Simulation summary

| Crystal | Symmetry | Method | Result |
|---|---|---|---|
| Ag5PTe2S4 | Amm2 | r2SCAN | sunlight absorbed by an opaque piece 68 %; daylight through a 10 nm film 56 %; width of hyperbolic range 0.54 eV; mean interband ε2 from 800 to 2500 nm 3.2 |
| zirconium nickel germanide (ZrNiGe) | Pnma | r2SCAN | sunlight absorbed by an opaque piece 47 %; daylight through a 10 nm film 24 %; width of hyperbolic range 0.00 eV; mean interband ε2 from 800 to 2500 nm 35 |
| TiTe | I41md | r2SCAN | sunlight absorbed by an opaque piece 51 %; daylight through a 10 nm film 29 %; width of hyperbolic range 0.00 eV; mean interband ε2 from 800 to 2500 nm 32 |
| AgCuZnGeTe4 | I-4 | r²SCAN+rVV10 | sunlight absorbed by an opaque piece 68 %; daylight through a 10 nm film 55 %; width of hyperbolic range 0.00 eV; mean interband ε2 from 800 to 2500 nm 7.5 |
| Li2SrAg2Sb2 | R-3m | r2SCAN | sunlight absorbed by an opaque piece 60 %; daylight through a 10 nm film 26 %; width of hyperbolic range 0.00 eV; mean interband ε2 from 800 to 2500 nm 1.2 |
| Cu2S | Imm2 | r2SCAN | sunlight absorbed by an opaque piece 68 %; daylight through a 10 nm film 53 %; width of hyperbolic range 0.00 eV; mean interband ε2 from 800 to 2500 nm 2.4 |
| strontium silver bismuth antimonide (Sr₂Ag₂BiSb) | P6̄m2 | r²SCAN+rVV10 | sunlight absorbed by an opaque piece 56 %; daylight through a 10 nm film 16 %; width of hyperbolic range 0.00 eV; mean interband ε2 from 800 to 2500 nm 4.1 |
| strontium tin silicide (Sr₅SnSi₂) | I4/mcm | r2SCAN | sunlight absorbed by an opaque piece 58 %; daylight through a 10 nm film 27 %; width of hyperbolic range 0.00 eV; mean interband ε2 from 800 to 2500 nm 6.9 |
| MoGeAs | C2/m | r2SCAN | sunlight absorbed by an opaque piece 52 %; daylight through a 10 nm film 22 %; width of hyperbolic range 0.00 eV; mean interband ε2 from 800 to 2500 nm 18 |
| tantalum nickel sulfide (Ta₂NiS₅) | Cmcm | r²SCAN+rVV10 | sunlight absorbed by an opaque piece 64 %; daylight through a 10 nm film 34 %; width of hyperbolic range 0.00 eV; mean interband ε2 from 800 to 2500 nm 5.9 |
| Sr₂Cu₂SbAs | P6̄m2 | r2SCAN | sunlight absorbed by an opaque piece 59 %; daylight through a 10 nm film 20 %; width of hyperbolic range 0.00 eV; mean interband ε2 from 800 to 2500 nm 1.1 |
| strontium cobalt nitride (SrCoN) | P4₂/mmc | r2SCAN | sunlight absorbed by an opaque piece 62 %; daylight through a 10 nm film 28 %; width of hyperbolic range 0.00 eV; mean interband ε2 from 800 to 2500 nm 9.2 |
| CuAsF6 | Fm-3m | r2SCAN | sunlight absorbed by an opaque piece 77 %; daylight through a 10 nm film 72 %; mean interband ε2 from 800 to 2500 nm 3.4 |
| yttrium gallium carbide (Y₃GaC) | Imma | r2SCAN | sunlight absorbed by an opaque piece 53 %; daylight through a 10 nm film 31 %; width of hyperbolic range 0.00 eV; mean interband ε2 from 800 to 2500 nm 18 |
| Pu₂Ti₂O₅Se₂ | I4/mmm | r2SCAN | sunlight absorbed by an opaque piece 75 %; daylight through a 10 nm film 73 %; width of hyperbolic range 0.00 eV; mean interband ε2 from 800 to 2500 nm 8.2 |
| YMgTl intermetallic | P6̄2m | r2SCAN | sunlight absorbed by an opaque piece 42 %; daylight through a 10 nm film 18 %; width of hyperbolic range 0.00 eV; mean interband ε2 from 800 to 2500 nm 33 |
| Sr₂CuIO₆ | I4/m | r2SCAN | sunlight absorbed by an opaque piece 78 %; daylight through a 10 nm film 67 %; width of hyperbolic range 0.00 eV; mean interband ε2 from 800 to 2500 nm 5.4 |
| barium palladium indium antimonide (Ba₂Pd₆InSb) | R3̄m | r2SCAN | sunlight absorbed by an opaque piece 48 %; daylight through a 10 nm film 30 %; width of hyperbolic range 0.00 eV; mean interband ε2 from 800 to 2500 nm 30 |
| NbCoAl intermetallic | P6̄2m | r2SCAN | sunlight absorbed by an opaque piece 42 %; daylight through a 10 nm film 14 %; width of hyperbolic range 0.00 eV; mean interband ε2 from 800 to 2500 nm 30 |
| AsTeO₅ | C2/c | r2SCAN | sunlight absorbed by an opaque piece 77 %; daylight through a 10 nm film 95 %; width of hyperbolic range 1.06 eV; mean interband ε2 from 800 to 2500 nm 4.5 |
| calcium actinium tin nitride (Ca₂AcSnN) | P4/mmm | r²SCAN+rVV10 | sunlight absorbed by an opaque piece 64 %; daylight through a 10 nm film 40 %; width of hyperbolic range 0.00 eV; mean interband ε2 from 800 to 2500 nm 8.7 |
| manganese neptunium oxide (MnNpO₄) | Cmmm | r²SCAN+U | sunlight absorbed by an opaque piece 77 %; daylight through a 10 nm film 76 %; width of hyperbolic range 0.31 eV; mean interband ε2 from 800 to 2500 nm 4.7 |
| copper gallium titanium telluride (CuGaTiTe₃) | P2₁/m | r²SCAN+rVV10 | sunlight absorbed by an opaque piece 53 %; daylight through a 10 nm film 25 %; width of hyperbolic range 0.00 eV; mean interband ε2 from 800 to 2500 nm 15 |
| lanthanum scandium oxide (La₂Sc₂O₅) | Imma | r2SCAN | sunlight absorbed by an opaque piece 80 %; daylight through a 10 nm film 74 %; width of hyperbolic range 0.00 eV; mean interband ε2 from 800 to 2500 nm 4.2 |